DFT results

* α-AlF₃(11-20), ligand transfer F* + SiCl4 → Cl* + SiFCl3, which hands Cl to a top Al atom (originally bonded to 5 F), A = 1.39 nm² per surface cell: HSE06-D3(BJ)//r²SCAN+rVV10 (remark: not checked against measurements) E(most strongly bound state found) − E(separated reactants) -1.14 eV, ΔE_rxn from the most strongly bound state found to the separated products 0.89 eV
* (01-12) surface of InF₃, ligand transfer F* + SiHCl(CH3)2 → Cl* + SiHF(CH3)2, which hands Cl to a top In atom (originally bonded to 6 F), A = 1.17 nm² per surface cell: r²SCAN+rVV10 (remark: not checked against measurements) E(most strongly bound state found) − E(separated reactants) -1.31 eV, ΔE_rxn from the most strongly bound state found to the separated products 0.61 eV
* fluorinated monoclinic ZrO₂(-111) surface at a F coverage of 18.0 nm⁻², ligand transfer F* + In(CH3)3 → CH3* + InF(CH3)2, which hands CH3 to a top Zr atom (originally bonded to 5 F and 3 O), A = 1.33 nm² per surface cell: HSE06-D3(BJ)//r²SCAN+rVV10 (remark: not checked against measurements; the starting site has a lower form; the surface is metastable, as it has a lower form) E(most strongly bound state found) − E(separated reactants) -1.58 eV, ΔE_rxn from the most strongly bound state found to the separated products 2.54 eV
* fivefold site on the (100) surface of ScF₃, ligand transfer F* + SiBr4 → Br* + SiFBr3, which hands Br to a top Sc atom (originally bonded to 5 F), A = 1.62 nm² per surface cell: r²SCAN+rVV10 (remark: not checked against measurements) E(most strongly bound state found) − E(separated reactants) -1.40 eV, ΔE_rxn from the most strongly bound state found to the separated products 0.82 eV
* amorphous AlOF (a-AlOF), ligand transfer F* + SiHCl(CH3)2 → Cl* + SiHF(CH3)2, which hands Cl to a top Al atom (originally bonded to 4 F and 2 O), A = 1.39 nm² per surface cell: rev-vdW-DF2//r²SCAN+rVV10 (remark: not checked against measurements; one site of one small amorphous model; the starting site has a lower form) E(most strongly bound state found) − E(separated reactants) -1.34 eV, ΔE_rxn from the most strongly bound state found to the separated products 1.31 eV
* a-HfO₂ surface, F surface density 6.7 nm⁻², ligand transfer F* + SiCl(CH3)3 → Cl* + SiF(CH3)3, which hands Cl to a top Hf atom (originally bonded to 5 F and 1 O), A = 1.19 nm² per surface cell: HSE06-D3(BJ)//r²SCAN+rVV10 (remark: not checked against measurements; one patch of a glass that a learned potential made; the surface is metastable, as it has a lower form) E(most strongly bound state found) − E(separated reactants) -1.39 eV, ΔE_rxn from the most strongly bound state found to the separated products 1.22 eV